rev-vdW-DF2//r2SCAN+rVV10 predicts that an inhibitor layer of (dimethylamino)trimethylsilane (bound by SiMe3(NMe2) → SiC4H12N* + CH3*) on unpassivated a-Al₂O₃ slab without adsorbates (1.11 nm² cell) (remark: r2SCAN+rVV10 missed its lab check on layers' densities and losses; one more molecule would fit; one patch of a glass that a learned potential made) has a saturation coverage, until sites run out or further molecules gain over 0.9 eV less than the first of 0.9 molecules per nm².
rev-vdW-DF2//r2SCAN+rVV10 predicts that an inhibitor layer of chlorotrimethylsilane (bound by SiMe3Cl → SiC3H9* + Cl*) on clean Mo(110) surface (1.54 nm² cell) (remark: r2SCAN+rVV10 missed its lab check on layers' densities and losses; its electronic state is in doubt) has a saturation coverage, until sites run out or further molecules gain over 0.7 eV less than the first of 2.0 molecules per nm².
RPBE//r2SCAN+rVV10 predicts that an inhibitor layer of 1-octanethiol (bound by OctSH → C8H17S* + ½ H2) on clean Cu(111) surface (1.48 nm² cell) (remark: r2SCAN+rVV10 missed its lab check on layers' densities and losses) has a saturation coverage, until sites run out or further molecules gain over 1.4 eV less than the first of 6.1 molecules per nm².
HSE06-D3(BJ)//r2SCAN+rVV10 gives an inhibitor layer of chlorotrimethylsilane (bound by SiMe3Cl + H* → SiC3H9* + HCl) on methylated amorphous SiO₂ as a model for SiOCH, with 2.8 Si–CH₃ nm⁻² and 1.4 OH nm⁻² (1.45 nm² cell) (remark: r2SCAN+rVV10 missed its lab check on layers' densities and losses; another form might fill its gaps; one patch of a glass that a learned potential made; the slab may have a lower form; this layer may not form) a saturation coverage, until sites run out or further molecules gain over 0.5 eV less than the first of 0.7 molecules per nm².
r2SCAN+rVV10 gives an inhibitor layer of butyltrihydroxysilane (bound by Si(nBu)(OH)3 → SiC4H11O3* + ½ H2) on clean W(110) surface (1.48 nm² cell) (remark: this method missed its lab check on layers' densities and losses; its electronic state is in doubt) a saturation coverage, until sites run out or further molecules gain over 1.6 eV less than the first of 5.4 molecules per nm².
ωB97M-V//r2SCAN+rVV10 predicts that an inhibitor layer of pyrrole (bound by pyrrole + OH* → C4H4N* + H2O) on amorphous HfO2 with 6.7 OH per nm² (1.19 nm² cell) (remark: r2SCAN+rVV10 missed its lab check on layers' densities and losses; one patch of a glass that a learned potential made; the full layer is unfavourable at 200 °C and 100 Pa) has a saturation coverage, until sites run out or further molecules gain over 0.5 eV less than the first of 3.3 molecules per nm².
optB88-vdW//r2SCAN+rVV10 predicts that an inhibitor layer of methanesulfonic acid (bound by MeSO3H + NH2* → CH3SO3* + NH3) on a-Si₃N₄ with 4.3 NH₂/nm² and 4.3 NH/nm² (1.16 nm² cell) (remark: r2SCAN+rVV10 missed its lab check on layers' densities and losses; one patch of a glass that a learned potential made; the slab has a lower form) has a saturation coverage, until sites run out or further molecules gain over 0.8 eV less than the first of 3.4 molecules per nm².